Simulation summary

crystal & case & functional & remark & result \\
\hline
CH3C(CH2)NC(CH3)NC(CH2)CH2 adsorbed on δ-Ni2Si(100) (b < a < c setting) with Ni termination & - & RPBE//rev-vdW-DF2 & the same calculation in rev-vdW-DF2 missed its lab check & ΔE_f (vs. CH4(g), NH3(g), H2(g)) 10.37 eV \\
interstitial H near the interface of SiO2 on the polar faces of GaN & 2.4 Å into the amorphous SiO2 from interface 2, the N face, (000-1), of GaN against SiO2, bonded to 1 O at charge +1, bonded to 1 Ga at charge -1, Fermi level at the VBM of GaN, against H2 molecules & DFT-r2SCAN & one site in one model; not checked against measurements & formation energy for a defect charge of +1 -2.06 eV \\
interstitial H in amorphous In-Ga-Zn oxide (In:Ga:Zn = 2:1:1) & mean over 7 sites with 2 In around the site, Fermi level at the conduction band minimum, against ½H2 & DFT-HSE06 & a learned potential made the glass; not checked against measurements & formation energy in charge state -1 (hydride configurations only for charge -1) 1.18 eV \\
Zn(C2H5)_ads on molybdenum (110) & - & r2SCAN+rVV10//rev-vdW-DF2 & the same calculation in rev-vdW-DF2 missed its lab check & E_form (ref. Zn(s), CH4(g), H2(g)) 0.98 eV \\
CuO(dmap) adsorbed on Cu(111) & dmap: 1-dimethylamino-2-propoxide & r2SCAN+rVV10//rev-vdW-DF2 & the same calculation in rev-vdW-DF2 missed its lab check & formation energy w.r.t. Cu(s) + CH4(g) + H2O(g) + NH3(g) + H2(g) 4.69 eV \\
BN adsorbed on Rh(111) & - & r2SCAN+rVV10//rev-vdW-DF2 & the same calculation in rev-vdW-DF2 missed its lab check; the slab's lower magnetic state isn't used & ΔE_f (vs. BH3(g), NH3(g), H2(g)) -0.74 eV \\
fluorine-on-oxygen substitutional defect in InGaZnO4 (amorphous, 270 K/ps cooling) & O site originally coordinated by Ga (1.80 Å) and two In (2.16, 2.17 Å), E_F at the CBM, referenced to ½F2 and ½O2 & DD-PBE0 & a learned potential made the glass; not checked against measurements; one site in one model & energy of formation for charge state +1 0.05 eV; energy of formation for charge state -1 -0.23 eV \\
Mo((CH3)3CNH2)N adsorbed on Mo/N-terminated β-Mo2N(001) & - & RPBE//rev-vdW-DF2 & the same calculation in rev-vdW-DF2 missed its lab check & formation energy referenced to solid Mo and gas-phase CH4, NH3 and H2 4.00 eV \\